ωB97X-D3(BJ) predicts that gaseous Ge(Me-amd)2⁺ (doublet, cation of: bis(N,N'-dimethylacetamidinato)germanium) has a Hirshfeld charge on the Ge atom of 0.49 e, a Hirshfeld charge on each N,N'-dimethylacetamidinato ligand of 0.25 e, a Hirshfeld spin population on the Ge atom of 0.62 and a Hirshfeld spin population on each N,N'-dimethylacetamidinato ligand of 0.19.